Simulation summary

Within PBE0@PBE, an ultrathin sheet of LiO4I (I41/a, no. 88) (N = 5 layers) is found to have a theoretical energy band gap of 4.5 eV.
Within HSE06@PBE, SnS2 (Fd-3m, no. 227) is found to have a theoretical energy band gap of 2.0 eV. Experiment gives SnS2 (phase not stated) a band gap of 2.18 eV (bulk).
A thin (101)-oriented layer of BaZn2As2 (~8 Å thick, indexed on the ordered crystal's axes) was studied in r2SCAN+D4, where its theoretical energy band gap equals 1.0 eV.
Within PBEsol, PdPTe(010) surface (Cm, no. 8) (9.1 Å thick) is found to have a theoretical energy band gap of 0.0 eV.